According to r2SCAN meta-GGA, Cs3GdCu2S4 (space group R-3m) has a maximum atomic magnetic moment μ$_{max}$ of 6.97 μ_B, a magnetic polarization J of 0.00 T and an energy gain of the FM state over the most stable alternative spin configuration of -2 meV per magnetic atom.
According to r2SCANh, MoSiN2 (space group I-42d) has a calculated minimum direct energy gap of 0.55 eV, a volumetric mass density of 5.75 g cm⁻³ and an energy above the lowest-energy combination of other phases of 511 meV atom⁻¹.
According to r2SCAN meta-GGA, the gadolinium titanium niobium nitride GdTiNbN$_4$ (space group #36) has a magnetization M of 0.00 μB per atom.
At the r2SCAN meta-GGA level, intermetallic Li$_2$AgAl (space group #216) shows a volumetric mass density of 4.00 g cm⁻³, an energy above the lowest-energy combination of other phases of -11 meV atom⁻¹, an atomisation energy per atom of 2.63 eV per atom and an electronic density of states at the Fermi level N(E$_F$) of 0.31 per eV per atom.